{"formula": "bare Ru(0001) versus methylated amorphous SiO2 (a model of SiOCH), with 2.8 Si-CH3 and 1.4 OH per nm²", "case": "initial uptake of (2,4-dimethylpentadienyl)(ethylcyclopentadienyl)ruthenium after the inhibitor aniline (100 Pa; a full layer wherever it stays), precursor at 10 Pa", "xc": "transition-state theory on rev-vdW-DF2//r2SCAN+rVV10 (no better than guessing on published processes)", "remark": "this method missed its lab check on sticking probabilities; first steps on ideal surfaces, not a film's selectivity; one patch of a glass that a learned potential made; the limits are for a further step that takes 1 s or no time; the slab may have a lower form; this approach missed its lab check on selectivity; uptake on Ru(0001) may be too high; uptake on SiOCH is rough", "log10 uptake-rate ratio, Ru(0001) over SiOCH, at 150 °C (lower bound)": 11.8, "log10(uptake rate on Ru(0001) / uptake rate on SiOCH) at 150 °C, upper limit": 13.2}